Computed values

Task: estimate the PET-OMat-S (machine-learned potential) result for CoPdNi (P3m1).
Answer: bulk modulus 182 GPa

Q: What does PBE+rVV10L give for the (11-20) surface of BAlAsSb (R3m) (5.8 Å film) (remark: doubtful: it includes the strain energy of another functional's geometry)?
A: The surface formation energy is 0.94 J/m^2.

Q: What does GGA-PBEsol give for GeCO4 (P1)?
A: The formation energy from the elements is -1.33 eV/atom.

Task: estimate the GGA-PBE result for the (001) surface of rock-salt InAs (Fm-3m) (14.4 Å film).
Answer: density of states N(E) averaged over approximately EF ± 0.2 eV 0.641 states/eV per atom

Q: What does r²SCAN give for a (101)-oriented film of RuNiSi4 (≈13-Å-thick layer, film plane {111} in the underlying cubic frame)?
A: The density of states N(E) averaged over approximately EF ± 0.2 eV is 0.299 states/eV per atom.

Q: What does r2SCAN+rVV10 give for a sheet of CdGeCl6 (R3) (2 layers) (remark: doubtful)?
A: The VBM depth below vacuum is 8.11 eV.

Task: estimate the GGA-PBEsol result for Bi substituting for V in VCr2O6 (P42/mnm) (1 in 4) (remark: doubtful).
Answer: ΔE_sub 5.72 eV

Q: What does GGA-PBEsol give for a V_Si[0] center (next to 3 Co and 1 Ni) in Co3NiSi8 (Cmmm) (supercell of 24 atoms)?
A: The density of states N(E) averaged over approximately EF ± 0.4 eV is 0.371 states/eV per atom.

Task: estimate the GGA-PBE result for the (110) surface of chalcopyrite CdGeP2 (8.1 Å thick film) (remark: doubtful: it includes the strain energy of another functional's geometry).
Answer: surface formation energy 0.57 J/m^2

Q: What does SevenNet-0 (machine-learned potential) give for MgPbSSe (R3m)?
A: The VRH shear modulus G is 25.48 GPa, the VRH-averaged elastic modulus E is 66.86 GPa, the single-crystal elastic constant C11 is 83.83 GPa, the single-crystal elastic constant C12 is 40.08 GPa, the single-crystal elastic constant C13 is 45.18 GPa and the single-crystal elastic constant C33 is 111.1 GPa.

Task: estimate the HSE06@PBE result for the (11-20) surface of Ga3AlN4 (P3m1) (6.4 Å thick film).
Answer: VBM depth below vacuum 6.75 eV

Task: estimate the MACE-MPA-0 (machine-learned potential) result for La3BiAl4O12 (Im-3m).
Answer: highest phonon frequency at q = 0 for the cell used in the calculation 687.0 cm^-1